DFT results

TiBr2I (Cmcm); rev-vdW-DF2 (remark: doubtful: the cell's symmetry or starting geometry may have kept it from a lower structure); mean density of states in a window of roughly ±0.4 eV centred on E_F: 1.092 states/eV per atom; spin polarization ratio near the Fermi energy: 18.38 %; largest local magnetic moment (spin contribution): 0.133 μB
trigonal Nb3Mn8Ir (P3m1); DFT (r2SCAN); lattice constant a: 4.724 Å; lattice parameter c: 7.781 Å
In2S3 (Cmc21), sheet, 2 layers; HSEsol; electron band mass: 0.21 m_0
hexagonal YGaO3 (P63cm); PBEsol+U; calculated largest energy gap near the Fermi level: 3.037 eV; calculated HOMO-LUMO gap: 3.037 eV
tetragonal manganese aluminum (MnAl) (P4/mmm), (101)-oriented surface, t_film = 10.7 Å; hybrid DFT (HSE06); calculated E_g: 0.00 eV
rhombohedral TiAlBr6 (R-3); DFT (r2SCAN); mean density of states in a window of roughly ±0.4 eV centred on E_F: 0.335 states/eV per atom; spin polarization ratio near the Fermi energy: 99.99 %; largest local magnetic moment (spin contribution): 0.930 μB
orthorhombic LiHg2InS4 (Pmn21); r2SCAN0; calculated E_g: 2.74 eV
rhombohedral IGZO (InGaZnO4) (R3m), Au substitutional on Zn, 1-in-4 replacement; mBEEF (remark: doubtful: it includes the strain energy of another functional's geometry); substitution energy: 5.10 eV
rhombohedral BiSbAs2 (R3m), S substitutional on As (next to 3 Sb), 1-in-14 replacement; r2SCAN+D3(BJ); mean density of states in a window of roughly ±0.4 eV centred on E_F: 0.266 states/eV per atom
Li2AlPt3Pd6 (C2/m); hybrid DFT (HSE06); atomic volume: 14.4 A^3/atom
tetragonal ScHf4Zn5 (P4/mmm), (101)-oriented surface, t_film = 9.6 Å; DFT (r2SCAN); calculated E_g: 0.00 eV
La2FeCoCGe2 (Cm); DFT (LDA); calculated E_g: 0.00 eV
orthorhombic ordered In0.75Ga0.25As0.25P0.25Sb0.5 (Amm2); PET-MAD-S 1.6+D3(BJ) (machine-learned potential); incompressibility: 53 GPa
tetragonal Pt6AgIn (P4/mmm), neutral Pt-on-In antisite defect, supercell size: 32 atoms; DFT (r2SCAN); mean outward relaxation of the nearest neighbours around the defect: -0.021 Å; largest atomic shift in the host crystal: 0.022 Å
tetragonal Zr2Zn3 (P4/mbm); DFT-PBEsol (remark: doubtful: the cell is unstable against strain in DFT); C11: 103.2 GPa; C12: 153.3 GPa; C13: 90.17 GPa; C33: 171.3 GPa; C44: 93.77 GPa
monoclinic ordered In0.6Al0.3Ga0.1P0.4As0.6 (Pm); DFT (r2SCAN); E_f: -0.44 eV per atom